SrZn2Ge2 in I4/mmm, at 0.5 GPa / r2SCAN / volume per atom: 20.1 Å3/atom
NiRu2Pd3Si3 in #6 / SevenNet-l3i5 (machine-learned potential) / formation energy: -0.56 eV per atom